First-principles data

We ran DFT (r2SCAN) on tetragonal TiGeAs [P4/nmm] and found that its net moment is 0.0 μB per atom.